First-principles data

gaseous Ga(OAc)3 was studied in PBE0-D3(BJ), where its dipole moment equals 0.14 D, its HOMO energy equals -8.51 eV, its calculated HOMO-LUMO gap equals 8.24 eV, its zero-point energy equals 408.8 kJ/mol, its standard entropy at 298 K equals 534 J/(mol K) and its harmonic wavenumber of the strongest infrared band equals 1540 cm-1.
Within r2SCAN ΔSCF on r2SCAN+rVV10 geometries, an O atom (bonded to H and O) of intact adsorbed H2O2 on bare Si(100) p(2×2) surface with tilted dimers (surface coverage 0.85 nm⁻²) (remark: at best metastable, as a reacted form is lower; less sure, as electrons probably drifted into a level that the hole pulls down) is found to have a core-level O 1s binding energy (from the vacuum level of the adsorbate-free surface, calibrated to one measured line) of 537.44 eV.
Within PBEsol (partly with r2SCAN force constants) + T-matrix and Boltzmann transport, Pd on In's site in bixbyite In2O3 (space group Ia-3) (S6-symmetric In site, charge +1, no free-carrier scattering, 1e20 defects/cm³) (remark: the same calculation in r2SCAN missed its lab check on dopants that give free carriers; the defect's scattering is probably a little low) is found to have a mean phonon-defect scattering rate from the force-constant change alone (0.5 THz) of 0.022 ns⁻¹, a mean phonon-defect scattering rate from the force-constant change alone (1 THz) of 0.29 ns⁻¹, a mean phonon-defect scattering rate from the force-constant change alone (1.5 THz) of 1.2 ns⁻¹, a mean phonon-defect scattering rate from the force-constant change alone (2 THz) of 3.6 ns⁻¹, a mean phonon-defect scattering rate from the force-constant change alone (3 THz) of 25 ns⁻¹ and a mean phonon-defect scattering rate from the force-constant change alone (4 THz) of 38 ns⁻¹.
substitutional F on the O site in amorphous In-Zn-O (In:Zn = 1:1) (on a threefold-coordinated O site with In neighbors at 2.08, 2.12 and 2.15 Å in the pristine host) was studied in HSE06 (relaxed in HSE06) (remark: a learned potential made the glass; not checked against measurements; one site in one model; may include the glass's own relaxation), where its transition level below conduction band (+1/-1) equals -0.49 eV.
Within r2SCAN-D4//ωB97X-D3(BJ), the gas-phase dissociation HfCl3(NEtMe) → HfCl3 + NEtMe (remark: not checked against measurements) is found to have a bond dissociation energy at 0 K of 4.03 eV.
polar orthorhombic (Pca21) HfO2 with Al on 6.25% of the cation sites and compensating vacancies on 1.56% of the O sites ((001) film at +1% biaxial strain, one quasi-random Hf30Al2O63 cell, single domain, axis 1 the long one and 3 along the polarization as counted from fluorite) was studied in r2SCAN+rVV10 (remark: not checked against measurements), where its piezoelectric constant d33,f of a clamped film (along its normal) equals -3.87 pm/V.
Within r2SCAN+rVV10, the reaction O-H* + Ru(tmm)(CO)3 → O-Ru(CO)3(tmm·H)* (Ru(tmm)(CO)3 = tricarbonyl(trimethylenemethane)ruthenium) at a full inhibitor layer of 2,2,6,6-tetramethyl-3,5-heptanedione (enol) (bound by Hthd + OH* → C11H19O2* + H2O; 1.4 per nm²), less one molecule per cell, on amorphous SiO2 with 4.1 OH per nm² (1.45 nm² cell) (remark: not checked against measurements; one patch of a glass that a learned potential made; the slab has a lower form) is found to have a transition-state energy (relative to the separated reactants) of 0.29 eV, an activation barrier (from the adsorbed state) of 1.11 eV, a shift of the transition-state energy by the inhibitor (inhibited less uninhibited surface, each at its best site) of 0.13 eV and a reaction energy (from the separated reactants to the adsorbed products) of -0.94 eV.
Within r2SCAN on r2SCAN+rVV10 geometries, a freestanding (100)-oriented HfO2 thin film 6 cation layers thick, cut from the ferroelectric orthorhombic Pca2_1 phase (polar axis c, 1×2 cell, bare, doped with 1 La for Hf and 1 interstitial H per 51 Å² cell, dopants in the second cation layer) (remark: not checked against measurements; includes a lasting rearrangement of the host; includes a move of the H to the surface) is found to have a solution energy (taking up hexagonal La2O3 and H2O and giving off monoclinic HfO2) of 0.335 eV per La and a change on doping in the vacuum-level step (face near the dopants minus far face) of -0.86 eV.